BLYP gives TaMnGe [P-62m] a DOS within ~0.4 eV of E_F of 0.701 states/eV per atom, an electron spin polarization in an energy window around E_F of 12.76 % and a largest local spin magnetic moment μ_spin of 0.732 μB.